Computed values

[ωB97X-D3(BJ)] the gas-phase abstraction TiCl4 + H → TiCl3 + HCl: Hirshfeld charge on the Ti in the first product = 0.49 e, H-Cl distance (new bond in the second product) = 1.28 Å, H-Cl Mayer bond order (new bond in the second product) = 0.99
[HISS] a Si vacancy with added H near the interface of SiO2 on Si(001) (model 3), 3.4 Å into the Si from interface 1 (remark: one site in one model; the same calculation in HSE06 missed its lab check): transition level above valence band of Si (+1/0) = 0.60 eV
[r2SCAN] C54 TiSi2 in Fddd, Ge–vacancy pair moving on the Ti sublattice, path: the lowest for long-range travel along one line (remark: not checked against measurements): migration barrier = 3.22 eV
[r2SCAN+rVV10] lone Au atom on a substrate-free pristine InSe single layer, where it lands, in a periodic sheet of 64 atoms: highest filled level relative to the vacuum (on the atom's side) = -5.05 eV, lowest empty level relative to the vacuum (on the atom's side) = -4.64 eV
[r2SCAN on PBEsol geometries] cubic Mo in Im-3m, randomly distributed substitutional P on Mo sites, 3.0 per 100 lattice sites: density of states at the Fermi level = 0.54 states/(eV atom)
[r2SCAN with HSE06 band edges] AlAs, Sn substituting for As (Sn_As), in the growth that favours it most, with chemical potentials relative to the elements of 0 eV for Sn and -1.25 eV for As (remark: the defect may not keep this charge in a larger cell; an unsure finite-size correction; not checked against measurements): formation energy with Fermi level at valence band top (charge +3) = 1.72 eV
[transition-state theory on optB88-vdW//r2SCAN+rVV10 (no better than guessing on published processes)] pair of bare Mo(110) and, as its reference, amorphous SiO2 with 4.1 OH/nm², initial uptake of tricarbonyl(trimethylenemethane)ruthenium after the inhibitor aniline (100 Pa; a layer with a one-molecule gap in each cell wherever it stays), precursor at 10 Pa (remark: r2SCAN+rVV10 missed its lab check on sticking probabilities; first steps on ideal surfaces, not a film's selectivity; one patch of a glass that a learned potential made; the reference surface relaxed to a lower form; the slab has a lower form; this approach missed its lab check on selectivity; uptake on Mo(110) may be too high): log10 of the uptake rate on Mo(110) over that on SiO2 (150 °C) = 4.6
[r2SCAN] amorphous oxide of Ga and Zn in the atomic ratio 1:1, O atom (bonded to 1 Ga and 2 Zn; 3.65 Å from the defect) at interstitial H (charge -1; as H on metal; nearest metals Ga at 1.6 Å, Zn at 2.4 Å, Ga at 3.0 Å, Ga at 3.2 Å and Zn at 3.3 Å) (remark: not checked against measurements; a learned potential made the glass; usually not the lowest form at this charge; without the cell's charged background, about 0.2 eV higher per unit of positive charge; with the core hole its sign may differ): initial-state O 1s binding-energy shift (relative to its element's mean in the defect-free film) = -0.51 eV, initial-state O 1s binding-energy shift (relative to the same atom without the defect) = 0.00 eV
[ωB97M-V/SMD//B3LYP-D4 with no outer waters] [Pd(C3H4N2)(OH)(H2O)2]+ in aqueous media, square planar, singlet, ligand bound by 1 ring N, protonated at ring N; ligand, in any protonation state: pyrazole: intrinsic atomic orbital charge on Pd = 0.97 e, intrinsic atomic orbital charge on the pyrazole ligand = 0.26 e, mean intrinsic atomic orbital charge per water ligand = 0.16 e, intrinsic atomic orbital charge on the hydroxide ligand = -0.56 e, intrinsic atomic orbital charge on the most positive H = 0.446 e
[DD-PBE0 on HSE06 geometries] monoclinic HfO2, Mo substituting for Hf (Mo_Hf), charge -1, spin 3/2, about C1 symmetry, nucleus: Hf with 7 O at 2.03 to 2.24 Å, 3.35 Å from the atom with the most spin (remark: hardly checked against measurements for such a metal; the isotropic part lacks core polarization): isotropic ¹⁷⁷Hf hyperfine coupling a = 4.89 MHz, axial ¹⁷⁷Hf hyperfine coupling b (A∥ = a + 2b) = -0.20 MHz
[HSE06] zinc-blende SiC, N in an interstitial position (N_i), 3C polytype, charge 0, spin 1/2, about C2v symmetry, nucleus: Si with 4 C at 1.85 to 1.89 Å, 4.41 Å from the atom with the most spin, mean of 4 alike (remark: the isotropic part lacks core polarization): isotropic ²⁹Si hyperfine coupling a = -8.04 MHz, axial ²⁹Si hyperfine coupling b (A∥ = a + 2b) = -1.09 MHz
[ωB97M-V//ωB97X-D3(BJ)] gaseous C4F10, name: decafluorobutane: F 2p share of the orbital emptied by vertical ionization = 61 %, C 2p share of the orbital emptied by vertical ionization = 32 %, root-mean-square radius of the orbital emptied by vertical ionization = 2.0 Å